SevenNet-0 (machine-learned potential) gives Cu6Ir3Pt (space group No. 187) (at 2 GPa) a volume of 13.4 Å³/atom.
PET-OMat-S (machine-learned potential) gives TiMoIrAg (space group No. 25) a lowest optical phonon at the zone centre (negative if imaginary) of 57.18 cm⁻¹.
DFT-LDA gives ZnSnO2 (space group P4mm) (on the lattice of CdSnO2) a computed smallest direct gap of 1.824 eV.
PBE+D3(BJ) gives MoReS3Se (space group No. 156) (-1% biaxial strain in the (0001) plane) a density of states within about 0.2 eV of the Fermi level of 0.359 states/eV per atom, an energy relative to the unstrained cell of 1.921 meV/atom and a mean in-plane stress, positive in tension of -1.944 GPa.
DFT-LDA predicts that RbCuF3 (space group No. 221) (on the lattice of RbMnF3) has a density of states within about 0.4 eV of the Fermi level of 0.364 states/eV per atom.
DFT (PBE) predicts that Ti3SeS2 (space group No. 187) (+0.5% uniaxial strain along [0001]) has a lattice constant a of 3.312 Å, a lattice constant c of 9.897 Å, a density of 5.062 g/cm³, a mean distance to the nearest neighbour of 2.506 Å, a shortest distance from S to its first shell of neighbours of 2.487 Å and a longest distance from S to its first shell of neighbours of 2.498 Å.
SevenNet-0 (machine-learned potential) predicts that Pb2LaBiO6 (space group No. 123) has an energy of formation of -1.39 eV/atom.
AM05 gives cubic CsPbCl3 a computed smallest direct gap of 2.152 eV.
WC gives cubic perovskite CsCdF3 (space group Pm-3m) a computed band gap of 3.29 eV.
DFT-LDA gives ordered GaP0.5As0.5 (space group No. 35) (-2% uniaxial strain along [100]) a hole mass (harmonic mean over directions) of 0.140 m_e.
HSE06@PBE gives Ga3P2As (space group P3m1) (+0.75% uniaxial strain along [0001]) a computed smallest direct gap of 2.263 eV.
r2SCAN meta-GGA gives TiO2 (space group No. 62) (+1.5% shear strain between [100] and [010]) a hole mass (harmonic mean over directions) of 2.880 m_e, an energy relative to the unstrained cell of 0.385 meV/atom and a shear stress of 0.370 GPa. In the lab, unstrained TiO2 (anatase, I41/amd) shows a hole mass of 0.8 m_e.
DFT-LDA predicts that NbMo2N3 (space group No. 187) has a density of states within about 0.4 eV of the Fermi level of 0.436 states/eV per atom.
DFT (PBEsol) gives InAl3O6 (space group Cm) a lattice constant a of 11.05 Å, a lattice constant b of 2.970 Å, a lattice constant c of 6.338 Å, a density of 4.836 g/cm³, a mean distance to the nearest neighbour of 1.870 Å and a β of the conventional cell of 105.6 °.
DFT (PBEsol) gives α-cristobalite GeO2 (space group P41212) a computed band gap of 3.38 eV. In experiments on GeO2 (rutile, P42/mnm), the band gap is 4.68 eV.
MS2 gives RuAl2 (space group No. 123) a density of states within about 0.2 eV of the Fermi level of 0.355 states/eV per atom and a mean Fermi velocity of 8.410 10⁵ m/s.